Computed values

formula; space group; system; theory; result
Li2HgBi; Fm-3m; -; G₀W₀@r2SCAN; "G0W0/r2SCAN relative band narrowing at EF 0.00 %; occupied quasiparticle bandwidth from one-shot GW on r2SCAN 6.22 eV; quasiparticle residue ZF at the Fermi surface in G₀W₀ starting from r2SCAN 0.742"
barium iridium oxide Ba2Ir3O8; No. 12; gap: own, wavelength: 248, period: 100, width: 30, height: 150; Meep, on r2SCAN; "ER of the wire-grid polarizer (WGP) at 248 nm 12.3 dB; TM transmittance of the wire-grid polarizer at 248 nm 65 %"
intermetallic Fe5Al6; No. 139; -; r2SCAN, from the optical spectrum; free-carrier plasma frequency ωp 3.06 eV
SnB2O3F2; No. 157; -; rev-vdW-DF2; atomic volume 11 Å³ per atom
Hf3ZnO; Cmcm; -; the bands' velocities (r2SCAN, with PBEsol's spin-orbit correction); unscreened free-carrier plasma energy (r2SCAN meta-GGA, any SOC correction included) 3.73 eV
hafnium aluminum nitride Hf3AlN; No. 63; -; r²SCAN; formation energy per atom -1.1 eV atom⁻¹
ordered MgSe0.2S0.8; No. 139; -; HSE; calculated band gap 3.5 eV
sodium magnesium tin sulfide Na2MgSnS4; No. 82; -; r²SCAN; calculated band gap 2.9 eV